Within r²SCAN, triclinic Ga2ZnMg3P2N8 (P1, no. 1) is found to have a calculated band gap Eg of 3.0 eV.

Within SevenNet-l3i5 (machine-learned potential), a neutral vacant As site (site 2 of 4) in orthorhombic Al5Ga2BAs8 (Fmm2, no. 42) (32-atom host supercell, chemical potentials taken from the elemental phases) is found to have a formation energy E_f of 3.2 eV.